Relaxed structures from a DFT study of these cases:
- a 2-atom Ni cluster on bare rutile TiO2(110)
- a single Ni adatom on bare rutile TiO2(110)
- a 3-atom Ni cluster on bare rutile TiO2(110)
- a 4-atom Ni cluster on bare rutile TiO2(110)
- a 5-atom Ni cluster on bare rutile TiO2(110)
- a 6-atom Ni cluster on bare rutile TiO2(110)

They can include metastable forms and reference structures, such as a clean host or a free molecule. Learned potentials proposed many of the starting structures, and made any amorphous part.

A slab (H12Ni2O78Ti36, net moment 2 μB), relaxed in r2SCAN+rVV10 with the first 54 atoms held:
128
Lattice="10.9719 0 0 3.3121 10.4601 0 0 0 28.6" pbc="T T F"
H 0.693 0.504 2
H 3.074 2.247 2
H 5.455 3.991 2
H 7.836 5.734 2
H 10.216 7.477 2
H 12.597 9.221 2
H 6.2 1.511 2.433
O 2.484 1.582 2.391
O 4.865 3.325 2.391
H 8.581 3.255 2.433
H 10.962 4.998 2.433
O 7.245 5.068 2.391
H 2.371 6.741 2.433
O 9.626 6.812 2.391
H 4.751 8.485 2.433
O 12.007 8.555 2.391
H 7.132 10.228 2.433
O 3.415 10.298 2.391
O 6.676 0.872 3.001
O 9.057 2.615 3.001
O 11.438 4.358 3.001
O 2.846 6.102 3.001
O 5.227 7.845 3.001
O 7.608 9.588 3.001
Ti 0 0 4.27
Ti 5.486 0 4.27
O 9.032 0.152 4.27
O 4.321 1.591 4.27
Ti 2.381 1.743 4.27
Ti 7.867 1.743 4.27
O 11.413 1.895 4.27
O 6.701 3.335 4.27
Ti 4.761 3.487 4.27
Ti 10.247 3.487 4.27
O 2.821 3.639 4.27
O 9.082 5.078 4.27
Ti 1.656 5.23 4.27
Ti 7.142 5.23 4.27
O 5.202 5.382 4.27
O 11.463 6.822 4.27
Ti 4.037 6.973 4.27
Ti 9.523 6.973 4.27
O 7.583 7.125 4.27
O 2.871 8.565 4.27
Ti 6.417 8.717 4.27
Ti 11.903 8.717 4.27
O 9.964 8.869 4.27
O 5.252 10.308 4.27
O 6.676 0.872 5.538
O 9.057 2.615 5.538
O 11.438 4.358 5.538
O 2.846 6.102 5.538
O 5.227 7.845 5.538
O 7.608 9.588 5.538
O 2.406 1.732 6.3
O 4.783 3.473 6.307
O 7.16 5.214 6.3
O 9.556 6.966 6.306
O 11.922 8.698 6.307
O 3.329 10.442 6.298
Ti 1.235 0.79 7.434
Ti 8.408 6.043 7.435
O 8.643 0.699 7.544
O 11.024 2.436 7.549
Ti 3.634 2.539 7.464
Ti 6.021 4.284 7.465
Ti 10.803 7.793 7.503
Ti 13.139 9.497 7.503
O 4.745 1.029 7.568
O 7.122 2.771 7.57
O 2.436 4.182 7.558
O 9.501 4.511 7.563
O 4.814 5.922 7.56
O 11.882 6.255 7.573
O 7.192 7.665 7.553
O 3.298 7.998 7.556
O 9.573 9.41 7.561
O 5.673 9.743 7.56
Ti 6.736 0.805 7.685
Ti 9.111 2.557 7.682
Ti 11.488 4.301 7.685
Ti 2.901 6.041 7.685
Ti 5.278 7.787 7.683
Ti 7.654 9.532 7.686
O 2.399 1.737 8.839
O 4.778 3.48 8.845
O 7.155 5.22 8.84
O 9.52 6.955 8.832
O 3.327 10.456 8.82
O 11.94 8.719 8.851
O 6.719 0.841 9.537
O 9.087 2.578 9.537
O 11.465 4.325 9.53
O 2.868 6.098 9.536
O 5.241 7.829 9.536
O 7.624 9.571 9.529
Ti 0.059 0.019 10.614
Ti 2.414 1.739 10.625
Ti 4.786 3.478 10.636
Ti 7.146 5.205 10.626
Ti 9.494 6.93 10.617
Ti 11.828 8.626 10.739
O 11.412 6.801 10.929
O 9.963 8.788 10.94
Ti 5.502 0.005 11.014
O 9.133 0.132 11.043
O 4.322 1.622 10.961
Ti 7.901 1.733 11.02
O 11.487 1.86 10.974
O 6.691 3.355 10.963
Ti 10.275 3.474 11.018
O 2.881 3.591 10.974
O 9.058 5.089 10.952
Ti 1.693 5.202 11.012
O 5.247 5.326 10.975
Ti 4.065 6.972 11.02
O 7.613 7.06 10.965
O 2.913 8.63 11.024
Ti 6.44 8.71 11.019
O 5.268 10.349 10.959
O 6.705 0.843 12.08
O 9.079 2.618 12.09
O 11.457 4.355 12.084
O 2.852 6.102 12.079
O 5.259 7.832 12.09
O 7.633 9.575 12.081
Ni 12.878 9.4 12.644
Ni 11.893 8.339 14.245

A slab (H12Ni2O78Ti36, net moment 2.5 μB), relaxed in r2SCAN+rVV10 with the first 54 atoms held:
128
Lattice="10.9719 0 0 3.3121 10.4601 0 0 0 28.6" pbc="T T F"
H 0.693 0.504 2
H 3.074 2.247 2
H 5.455 3.991 2
H 7.836 5.734 2
H 10.216 7.477 2
H 12.597 9.221 2
H 6.2 1.511 2.433
O 2.484 1.582 2.391
O 4.865 3.325 2.391
H 8.581 3.255 2.433
H 10.962 4.998 2.433
O 7.245 5.068 2.391
H 2.371 6.741 2.433
O 9.626 6.812 2.391
H 4.751 8.485 2.433
O 12.007 8.555 2.391
H 7.132 10.228 2.433
O 3.415 10.298 2.391
O 6.676 0.872 3.001
O 9.057 2.615 3.001
O 11.438 4.358 3.001
O 2.846 6.102 3.001
O 5.227 7.845 3.001
O 7.608 9.588 3.001
Ti 0 0 4.27
Ti 5.486 0 4.27
O 9.032 0.152 4.27
O 4.321 1.591 4.27
Ti 2.381 1.743 4.27
Ti 7.867 1.743 4.27
O 11.413 1.895 4.27
O 6.701 3.335 4.27
Ti 4.761 3.487 4.27
Ti 10.247 3.487 4.27
O 2.821 3.639 4.27
O 9.082 5.078 4.27
Ti 1.656 5.23 4.27
Ti 7.142 5.23 4.27
O 5.202 5.382 4.27
O 11.463 6.822 4.27
Ti 4.037 6.973 4.27
Ti 9.523 6.973 4.27
O 7.583 7.125 4.27
O 2.871 8.565 4.27
Ti 6.417 8.717 4.27
Ti 11.903 8.717 4.27
O 9.964 8.869 4.27
O 5.252 10.308 4.27
O 6.676 0.872 5.538
O 9.057 2.615 5.538
O 11.438 4.358 5.538
O 2.846 6.102 5.538
O 5.227 7.845 5.538
O 7.608 9.588 5.538
O 2.409 1.728 6.301
O 4.787 3.468 6.307
O 7.164 5.21 6.303
O 9.551 6.965 6.307
O 11.918 8.7 6.303
O 3.333 10.444 6.296
Ti 1.199 0.856 7.443
Ti 8.356 6.103 7.448
O 8.644 0.696 7.542
O 11.029 2.437 7.544
Ti 3.586 2.608 7.463
O 2.436 4.175 7.545
Ti 5.971 4.352 7.465
O 4.817 5.918 7.546
O 7.192 7.663 7.549
Ti 10.748 7.848 7.491
Ti 13.096 9.57 7.479
O 4.743 1.03 7.579
O 7.122 2.774 7.583
Ti 11.448 4.348 7.631
O 9.502 4.515 7.572
O 11.878 6.259 7.571
Ti 5.24 7.837 7.646
O 3.294 8.004 7.559
O 9.574 9.407 7.563
O 5.666 9.744 7.569
Ti 6.694 0.861 7.676
Ti 9.073 2.6 7.677
Ti 2.863 6.093 7.673
Ti 7.625 9.58 7.672
O 0.002 0.008 8.825
O 2.396 1.736 8.847
O 9.521 6.959 8.845
O 4.776 3.48 8.853
O 7.152 5.223 8.851
O 11.937 8.728 8.851
O 11.476 4.335 9.53
O 2.871 6.086 9.533
O 5.23 7.812 9.539
O 7.616 9.567 9.542
O 6.724 0.84 9.553
O 9.096 2.573 9.552
Ti 0.045 0.035 10.608
Ti 2.416 1.724 10.629
Ti 4.79 3.47 10.637
Ti 7.146 5.208 10.634
Ti 9.499 6.926 10.626
Ti 11.82 8.642 10.698
Ti 1.654 5.139 10.922
O 11.421 6.805 10.928
Ti 5.498 0.001 11.01
O 4.319 1.618 10.97
Ti 7.883 1.723 11.023
O 11.486 1.863 10.982
O 6.691 3.352 10.973
Ti 10.247 3.459 11.013
O 2.879 3.59 10.98
O 9.056 5.083 10.957
O 5.234 5.321 10.988
Ti 4.106 6.98 10.964
O 7.61 7.059 10.976
O 2.915 8.627 10.987
Ti 6.452 8.715 11.004
O 9.967 8.789 10.958
O 5.251 10.341 10.956
O 9.127 0.107 11.107
O 6.699 0.839 12.091
O 9.076 2.612 12.098
O 11.458 4.366 12.069
O 2.82 6.116 12.108
O 5.24 7.829 12.077
O 7.623 9.576 12.083
Ni 12.973 9.277 12.664
Ni 12.88 7.149 13.372

A slab (H12Ni2O78Ti36, net moment 2 μB), relaxed in PBEsol with the first 54 atoms held:
128
Lattice="10.9719 0 0 3.3121 10.4601 0 0 0 28.6" pbc="T T F"
H 0.693 0.504 2
H 3.074 2.247 2
H 5.455 3.991 2
H 7.836 5.734 2
H 10.216 7.477 2
H 12.597 9.221 2
H 6.2 1.511 2.433
O 2.484 1.582 2.391
O 4.865 3.325 2.391
H 8.581 3.255 2.433
H 10.962 4.998 2.433
O 7.245 5.068 2.391
H 2.371 6.741 2.433
O 9.626 6.812 2.391
H 4.751 8.485 2.433
O 12.007 8.555 2.391
H 7.132 10.228 2.433
O 3.415 10.298 2.391
O 6.676 0.872 3.001
O 9.057 2.615 3.001
O 11.438 4.358 3.001
O 2.846 6.102 3.001
O 5.227 7.845 3.001
O 7.608 9.588 3.001
Ti 0 0 4.27
Ti 5.486 0 4.27
O 9.032 0.152 4.27
O 4.321 1.591 4.27
Ti 2.381 1.743 4.27
Ti 7.867 1.743 4.27
O 11.413 1.895 4.27
O 6.701 3.335 4.27
Ti 4.761 3.487 4.27
Ti 10.247 3.487 4.27
O 2.821 3.639 4.27
O 9.082 5.078 4.27
Ti 1.656 5.23 4.27
Ti 7.142 5.23 4.27
O 5.202 5.382 4.27
O 11.463 6.822 4.27
Ti 4.037 6.973 4.27
Ti 9.523 6.973 4.27
O 7.583 7.125 4.27
O 2.871 8.565 4.27
Ti 6.417 8.717 4.27
Ti 11.903 8.717 4.27
O 9.964 8.869 4.27
O 5.252 10.308 4.27
O 6.676 0.872 5.538
O 9.057 2.615 5.538
O 11.438 4.358 5.538
O 2.846 6.102 5.538
O 5.227 7.845 5.538
O 7.608 9.588 5.538
O 2.41 1.738 6.302
O 4.784 3.478 6.314
O 7.161 5.218 6.307
O 9.551 6.965 6.304
O 11.924 8.7 6.303
O 3.322 10.438 6.298
Ti 1.213 0.806 7.421
Ti 8.407 6.077 7.436
O 11.02 2.441 7.541
Ti 3.618 2.563 7.469
O 2.433 4.181 7.546
Ti 6.009 4.316 7.469
O 4.815 5.927 7.549
Ti 10.796 7.821 7.534
Ti 13.097 9.514 7.519
O 8.64 0.703 7.562
O 4.742 1.03 7.555
O 7.124 2.773 7.558
O 9.506 4.511 7.562
O 11.887 6.247 7.573
O 7.191 7.671 7.552
O 3.3 7.996 7.575
O 9.565 9.418 7.56
O 5.675 9.741 7.551
Ti 6.711 0.836 7.683
Ti 9.096 2.577 7.68
Ti 11.476 4.317 7.653
Ti 2.889 6.056 7.683
Ti 5.258 7.806 7.68
Ti 7.642 9.543 7.653
O 0.044 0.018 8.808
O 2.406 1.744 8.845
O 9.518 6.954 8.831
O 11.916 8.705 8.822
O 4.779 3.482 8.857
O 7.147 5.216 8.855
O 6.678 0.891 9.536
O 9.068 2.604 9.542
O 11.471 4.316 9.528
O 2.897 6.052 9.538
O 5.254 7.814 9.543
O 7.611 9.588 9.527
Ti 0.059 0.019 10.598
Ti 2.403 1.736 10.631
Ti 4.784 3.479 10.647
Ti 7.155 5.215 10.642
Ti 9.515 6.943 10.632
Ti 12.014 8.773 10.791
O 9.161 0.176 10.882
Ti 1.657 5.147 10.95
O 11.406 6.758 10.865
O 2.959 8.645 10.871
O 9.912 8.799 10.87
Ti 8.744 10.452 10.949
O 4.327 1.629 11.005
Ti 7.879 1.739 11.005
O 11.494 1.874 10.971
O 6.675 3.338 11.014
Ti 10.246 3.465 11.008
O 2.885 3.597 11.014
O 9.037 5.073 10.971
O 5.223 5.321 11.022
Ti 4.061 6.952 11.005
O 7.591 7.049 10.981
Ti 6.421 8.688 11.008
O 5.282 10.357 10.962
O 6.805 0.665 12.103
O 9.071 2.586 12.082
O 11.445 4.352 12.072
O 2.712 6.255 12.104
O 5.226 7.837 12.082
O 7.627 9.566 12.071
Ni 12.038 7.306 12.596
Ni 10.626 9.237 12.6

A slab (H12Ni2O78Ti36, net moment 2 μB), relaxed in rev-vdW-DF2 with the first 54 atoms held:
128
Lattice="10.9719 0 0 3.3121 10.4601 0 0 0 28.6" pbc="T T F"
H 0.693 0.504 2
H 3.074 2.247 2
H 5.455 3.991 2
H 7.836 5.734 2
H 10.216 7.477 2
H 12.597 9.221 2
H 6.2 1.511 2.433
O 2.484 1.582 2.391
O 4.865 3.325 2.391
H 8.581 3.255 2.433
H 10.962 4.998 2.433
O 7.245 5.068 2.391
H 2.371 6.741 2.433
O 9.626 6.812 2.391
H 4.751 8.485 2.433
O 12.007 8.555 2.391
H 7.132 10.228 2.433
O 3.415 10.298 2.391
O 6.676 0.872 3.001
O 9.057 2.615 3.001
O 11.438 4.358 3.001
O 2.846 6.102 3.001
O 5.227 7.845 3.001
O 7.608 9.588 3.001
Ti 0 0 4.27
Ti 5.486 0 4.27
O 9.032 0.152 4.27
O 4.321 1.591 4.27
Ti 2.381 1.743 4.27
Ti 7.867 1.743 4.27
O 11.413 1.895 4.27
O 6.701 3.335 4.27
Ti 4.761 3.487 4.27
Ti 10.247 3.487 4.27
O 2.821 3.639 4.27
O 9.082 5.078 4.27
Ti 1.656 5.23 4.27
Ti 7.142 5.23 4.27
O 5.202 5.382 4.27
O 11.463 6.822 4.27
Ti 4.037 6.973 4.27
Ti 9.523 6.973 4.27
O 7.583 7.125 4.27
O 2.871 8.565 4.27
Ti 6.417 8.717 4.27
Ti 11.903 8.717 4.27
O 9.964 8.869 4.27
O 5.252 10.308 4.27
O 6.676 0.872 5.538
O 9.057 2.615 5.538
O 11.438 4.358 5.538
O 2.846 6.102 5.538
O 5.227 7.845 5.538
O 7.608 9.588 5.538
O 2.409 1.737 6.315
O 4.784 3.477 6.327
O 7.161 5.217 6.32
O 9.551 6.968 6.318
O 11.922 8.704 6.321
O 3.318 10.438 6.313
Ti 1.182 0.843 7.44
Ti 3.587 2.603 7.49
Ti 5.98 4.356 7.49
Ti 8.381 6.115 7.455
Ti 13.068 9.549 7.55
O 8.64 0.704 7.588
O 4.739 1.031 7.581
O 11.021 2.44 7.565
O 7.122 2.775 7.584
O 2.433 4.18 7.568
O 9.504 4.514 7.587
O 4.815 5.926 7.572
O 11.885 6.248 7.594
O 7.192 7.671 7.575
Ti 10.77 7.863 7.562
O 3.299 7.997 7.601
O 9.564 9.417 7.581
O 5.673 9.743 7.578
Ti 6.689 0.866 7.713
Ti 9.072 2.605 7.717
Ti 11.451 4.347 7.682
Ti 2.866 6.087 7.713
Ti 5.24 7.836 7.717
Ti 7.621 9.575 7.682
O 0.043 0.016 8.846
O 2.404 1.744 8.88
O 4.777 3.482 8.892
O 7.147 5.218 8.891
O 9.52 6.955 8.87
O 11.91 8.705 8.867
O 6.675 0.888 9.575
O 9.066 2.611 9.584
O 11.468 4.324 9.568
O 2.889 6.058 9.575
O 5.255 7.817 9.584
O 7.612 9.589 9.568
Ti 0.052 0.014 10.643
Ti 2.4 1.734 10.673
Ti 4.784 3.48 10.689
Ti 7.154 5.215 10.684
Ti 9.517 6.945 10.675
O 9.15 0.176 10.932
O 11.411 6.765 10.94
O 2.954 8.637 10.924
O 9.917 8.804 10.945
Ti 12 8.763 10.865
O 11.487 1.874 11.018
Ti 1.655 5.145 10.998
O 9.042 5.076 11.022
O 7.593 7.055 11.029
O 5.279 10.353 11.01
Ti 8.741 10.452 10.998
O 4.325 1.628 11.052
Ti 7.875 1.735 11.065
O 6.676 3.339 11.06
Ti 10.244 3.464 11.071
O 2.882 3.598 11.06
O 5.222 5.325 11.066
Ti 4.055 6.952 11.065
Ti 6.419 8.687 11.07
O 11.446 4.351 12.14
O 7.625 9.57 12.14
O 6.789 0.683 12.167
O 9.068 2.585 12.155
O 2.723 6.235 12.166
O 5.223 7.836 12.154
Ni 12.037 7.309 12.72
Ni 10.627 9.237 12.723

A slab (H12Ni3O78Ti36, net moment 2.1 μB), relaxed in r2SCAN+rVV10 with the first 54 atoms held:
129
Lattice="10.9719 0 0 3.3121 10.4601 0 0 0 28.6" pbc="T T F"
H 0.693 0.504 2
H 3.074 2.247 2
H 5.455 3.991 2
H 7.836 5.734 2
H 10.216 7.477 2
H 12.597 9.221 2
H 6.2 1.511 2.433
O 2.484 1.582 2.391
O 4.865 3.325 2.391
H 8.581 3.255 2.433
H 10.962 4.998 2.433
O 7.245 5.068 2.391
H 2.371 6.741 2.433
O 9.626 6.812 2.391
H 4.751 8.485 2.433
O 12.007 8.555 2.391
H 7.132 10.228 2.433
O 3.415 10.298 2.391
O 6.676 0.872 3.001
O 9.057 2.615 3.001
O 11.438 4.358 3.001
O 2.846 6.102 3.001
O 5.227 7.845 3.001
O 7.608 9.588 3.001
Ti 0 0 4.27
Ti 5.486 0 4.27
O 9.032 0.152 4.27
O 4.321 1.591 4.27
Ti 2.381 1.743 4.27
Ti 7.867 1.743 4.27
O 11.413 1.895 4.27
O 6.701 3.335 4.27
Ti 4.761 3.487 4.27
Ti 10.247 3.487 4.27
O 2.821 3.639 4.27
O 9.082 5.078 4.27
Ti 1.656 5.23 4.27
Ti 7.142 5.23 4.27
O 5.202 5.382 4.27
O 11.463 6.822 4.27
Ti 4.037 6.973 4.27
Ti 9.523 6.973 4.27
O 7.583 7.125 4.27
O 2.871 8.565 4.27
Ti 6.417 8.717 4.27
Ti 11.903 8.717 4.27
O 9.964 8.869 4.27
O 5.252 10.308 4.27
O 6.676 0.872 5.538
O 9.057 2.615 5.538
O 11.438 4.358 5.538
O 2.846 6.102 5.538
O 5.227 7.845 5.538
O 7.608 9.588 5.538
O 2.399 1.726 6.297
O 4.795 3.476 6.294
O 7.164 5.228 6.304
O 9.537 6.956 6.309
O 11.926 8.702 6.305
O 3.334 10.443 6.307
Ti 3.62 2.613 7.428
Ti 10.718 7.817 7.445
O 8.645 0.699 7.535
Ti 1.213 0.869 7.46
O 11.018 2.441 7.549
O 2.417 4.188 7.55
Ti 6.007 4.361 7.507
Ti 8.32 6.08 7.511
Ti 13.119 9.562 7.463
Ti 6.708 0.841 7.636
O 4.752 1.03 7.582
Ti 9.078 2.61 7.596
O 7.119 2.753 7.568
O 9.511 4.505 7.558
O 4.811 5.937 7.562
O 11.889 6.256 7.578
O 7.189 7.68 7.585
O 3.29 7.996 7.575
O 9.566 9.409 7.552
O 5.676 9.744 7.575
Ti 11.453 4.358 7.655
Ti 2.875 6.073 7.664
Ti 5.241 7.84 7.668
Ti 7.62 9.585 7.689
O 2.386 1.737 8.847
O 4.729 3.514 8.814
O 7.187 5.194 8.839
O 9.559 6.966 8.861
O 11.917 8.722 8.865
O 3.325 10.454 8.865
O 6.746 0.786 9.549
O 9.088 2.591 9.527
O 11.433 4.349 9.556
O 2.876 6.087 9.56
O 5.215 7.854 9.562
O 7.633 9.599 9.571
Ti 2.394 1.726 10.624
Ti 4.702 3.489 10.603
Ti 9.552 7.016 10.645
Ti 11.919 8.717 10.643
Ti 3.351 10.454 10.644
O 6.619 3.256 10.742
Ti 7.187 5.241 10.747
Ti 7.981 1.706 10.809
O 4.285 1.622 10.933
O 7.646 7.119 10.899
Ti 5.515 0.015 11.027
O 9.086 0.127 11.017
O 11.441 1.843 11.005
Ti 10.384 3.511 10.983
O 2.816 3.578 10.961
Ti 1.718 5.274 11.025
O 5.219 5.34 11.023
O 11.483 6.881 10.974
Ti 4.046 7.044 10.983
O 2.861 8.614 11.021
Ti 6.466 8.72 11.021
O 10.034 8.86 11.039
O 5.232 10.327 10.996
O 9.162 5.188 11.096
O 6.627 1.038 12.113
O 9.004 2.728 12.067
O 11.491 4.356 12.105
O 2.905 6.091 12.106
O 5.315 7.741 12.112
O 7.637 9.597 12.101
Ni 6.305 2.874 12.685
Ni 8.075 4.32 12.686
Ni 5.834 5.213 12.882

A slab (H12Ni3O78Ti36, net moment 2 μB), relaxed in r2SCAN+rVV10 with the first 54 atoms held:
129
Lattice="10.9719 0 0 3.3121 10.4601 0 0 0 28.6" pbc="T T F"
H 0.693 0.504 2
H 3.074 2.247 2
H 5.455 3.991 2
H 7.836 5.734 2
H 10.216 7.477 2
H 12.597 9.221 2
H 6.2 1.511 2.433
O 2.484 1.582 2.391
O 4.865 3.325 2.391
H 8.581 3.255 2.433
H 10.962 4.998 2.433
O 7.245 5.068 2.391
H 2.371 6.741 2.433
O 9.626 6.812 2.391
H 4.751 8.485 2.433
O 12.007 8.555 2.391
H 7.132 10.228 2.433
O 3.415 10.298 2.391
O 6.676 0.872 3.001
O 9.057 2.615 3.001
O 11.438 4.358 3.001
O 2.846 6.102 3.001
O 5.227 7.845 3.001
O 7.608 9.588 3.001
Ti 0 0 4.27
Ti 5.486 0 4.27
O 9.032 0.152 4.27
O 4.321 1.591 4.27
Ti 2.381 1.743 4.27
Ti 7.867 1.743 4.27
O 11.413 1.895 4.27
O 6.701 3.335 4.27
Ti 4.761 3.487 4.27
Ti 10.247 3.487 4.27
O 2.821 3.639 4.27
O 9.082 5.078 4.27
Ti 1.656 5.23 4.27
Ti 7.142 5.23 4.27
O 5.202 5.382 4.27
O 11.463 6.822 4.27
Ti 4.037 6.973 4.27
Ti 9.523 6.973 4.27
O 7.583 7.125 4.27
O 2.871 8.565 4.27
Ti 6.417 8.717 4.27
Ti 11.903 8.717 4.27
O 9.964 8.869 4.27
O 5.252 10.308 4.27
O 6.676 0.872 5.538
O 9.057 2.615 5.538
O 11.438 4.358 5.538
O 2.846 6.102 5.538
O 5.227 7.845 5.538
O 7.608 9.588 5.538
O 2.409 1.718 6.291
O 4.792 3.463 6.301
O 7.171 5.205 6.301
O 9.554 6.95 6.291
O 11.955 8.708 6.302
O 3.321 10.419 6.303
Ti 3.592 2.545 7.436
Ti 8.411 6.069 7.437
Ti 1.172 0.788 7.467
O 11.022 2.448 7.523
O 2.428 4.168 7.516
Ti 6.009 4.297 7.461
O 4.822 5.912 7.517
O 7.207 7.668 7.517
Ti 10.812 7.853 7.465
O 9.566 9.416 7.523
O 8.636 0.704 7.556
O 4.744 1.02 7.571
O 7.126 2.766 7.568
Ti 11.47 4.335 7.644
O 9.509 4.51 7.572
O 11.891 6.24 7.575
O 3.308 7.979 7.589
Ti 13.169 9.503 7.619
Ti 7.631 9.557 7.644
O 5.688 9.732 7.575
Ti 6.724 0.817 7.654
Ti 9.108 2.555 7.655
Ti 2.895 6.033 7.653
Ti 5.291 7.781 7.655
O 0.038 0.045 8.813
O 2.401 1.765 8.827
O 4.776 3.487 8.847
O 7.151 5.225 8.847
O 9.509 6.97 8.828
O 11.863 8.703 8.813
O 6.7 0.847 9.538
O 9.085 2.594 9.539
O 11.489 4.305 9.539
O 2.922 5.983 9.512
O 5.33 7.746 9.512
O 7.654 9.531 9.539
O 2.908 8.526 10.42
Ti 2.405 1.744 10.609
Ti 4.78 3.468 10.631
Ti 7.165 5.214 10.631
Ti 9.526 6.958 10.609
Ti 11.967 8.615 10.772
Ti 3.401 10.377 10.775
O 4.345 1.618 10.948
O 9.059 5.07 10.949
O 11.398 6.753 10.888
Ti 4.059 6.944 10.872
O 5.347 10.357 10.886
O 9.079 0.097 10.956
Ti 7.859 1.754 10.956
O 11.496 1.839 10.968
O 6.692 3.357 10.983
Ti 10.25 3.418 11.002
O 2.897 3.6 11.025
Ti 1.625 5.129 10.962
O 5.24 5.342 11.008
O 7.607 7.049 11.025
Ti 6.526 8.716 10.961
O 10.002 8.78 10.967
Ti 8.862 10.437 11.002
O 6.765 0.804 12.089
O 9.102 2.514 12.09
O 11.451 4.324 12.079
O 2.759 6.234 12.07
O 5.136 7.975 12.07
O 7.644 9.57 12.078
Ni 13.008 7.834 12.791
Ni 3.834 9.15 12.79
Ni 12.664 10.191 12.841

A slab (H12Ni3O78Ti36, net moment 2.9 μB), relaxed in r2SCAN+rVV10 with the first 54 atoms held:
129
Lattice="10.9719 0 0 3.3121 10.4601 0 0 0 28.6" pbc="T T F"
H 0.693 0.504 2
H 3.074 2.247 2
H 5.455 3.991 2
H 7.836 5.734 2
H 10.216 7.477 2
H 12.597 9.221 2
H 6.2 1.511 2.433
O 2.484 1.582 2.391
O 4.865 3.325 2.391
H 8.581 3.255 2.433
H 10.962 4.998 2.433
O 7.245 5.068 2.391
H 2.371 6.741 2.433
O 9.626 6.812 2.391
H 4.751 8.485 2.433
O 12.007 8.555 2.391
H 7.132 10.228 2.433
O 3.415 10.298 2.391
O 6.676 0.872 3.001
O 9.057 2.615 3.001
O 11.438 4.358 3.001
O 2.846 6.102 3.001
O 5.227 7.845 3.001
O 7.608 9.588 3.001
Ti 0 0 4.27
Ti 5.486 0 4.27
O 9.032 0.152 4.27
O 4.321 1.591 4.27
Ti 2.381 1.743 4.27
Ti 7.867 1.743 4.27
O 11.413 1.895 4.27
O 6.701 3.335 4.27
Ti 4.761 3.487 4.27
Ti 10.247 3.487 4.27
O 2.821 3.639 4.27
O 9.082 5.078 4.27
Ti 1.656 5.23 4.27
Ti 7.142 5.23 4.27
O 5.202 5.382 4.27
O 11.463 6.822 4.27
Ti 4.037 6.973 4.27
Ti 9.523 6.973 4.27
O 7.583 7.125 4.27
O 2.871 8.565 4.27
Ti 6.417 8.717 4.27
Ti 11.903 8.717 4.27
O 9.964 8.869 4.27
O 5.252 10.308 4.27
O 6.676 0.872 5.538
O 9.057 2.615 5.538
O 11.438 4.358 5.538
O 2.846 6.102 5.538
O 5.227 7.845 5.538
O 7.608 9.588 5.538
O 2.406 1.737 6.309
O 4.783 3.469 6.302
O 7.152 5.212 6.296
O 9.547 6.966 6.299
O 11.921 8.71 6.309
O 3.331 10.45 6.307
Ti 1.224 0.881 7.446
Ti 8.33 6.078 7.43
Ti 3.621 2.622 7.503
O 2.428 4.187 7.535
Ti 5.937 4.343 7.508
O 4.817 5.939 7.55
Ti 10.726 7.834 7.461
O 3.281 8.005 7.542
Ti 13.113 9.589 7.465
O 8.648 0.695 7.553
O 4.739 1.024 7.592
O 11.019 2.435 7.556
O 7.116 2.764 7.573
Ti 11.454 4.339 7.647
O 9.511 4.517 7.558
Ti 2.853 6.09 7.592
O 11.881 6.262 7.558
O 7.184 7.66 7.559
Ti 5.237 7.852 7.621
O 9.573 9.406 7.555
O 5.676 9.754 7.556
Ti 6.693 0.859 7.66
Ti 9.061 2.614 7.651
Ti 7.625 9.574 7.678
O 4.748 3.51 8.835
O 7.203 5.194 8.811
O 9.548 6.969 8.844
O 2.373 1.738 8.855
O 11.92 8.711 8.862
O 3.328 10.44 8.862
O 9.068 2.599 9.548
O 11.476 4.337 9.545
O 2.851 6.1 9.516
O 5.192 7.901 9.532
O 6.722 0.828 9.552
O 7.619 9.546 9.56
Ti 2.388 1.678 10.638
Ti 7.241 5.214 10.605
Ti 9.553 6.973 10.622
Ti 11.904 8.704 10.643
Ti 3.333 10.438 10.642
Ti 4.755 3.455 10.738
O 5.316 5.435 10.735
Ti 3.979 6.998 10.798
O 4.293 1.573 10.885
O 9.127 5.115 10.946
O 7.659 7.074 10.938
O 9.079 0.083 11.024
Ti 7.911 1.665 10.971
O 11.43 1.812 10.979
O 6.726 3.355 10.999
Ti 10.239 3.43 11.011
Ti 12.547 5.189 10.973
O 11.474 6.849 10.989
O 2.855 8.565 11.008
Ti 6.442 8.691 11.016
O 10.021 8.829 11.002
O 5.221 10.292 11.025
Ti 8.803 10.448 11.011
O 2.78 3.508 11.088
O 6.624 0.971 12.102
O 9.038 2.61 12.094
O 11.428 4.341 12.093
O 2.941 5.964 12.057
O 5.314 7.656 12.097
O 7.618 9.564 12.091
Ni 3.867 4.37 12.681
Ni 5.642 5.815 12.67
Ni 6.114 3.466 12.86
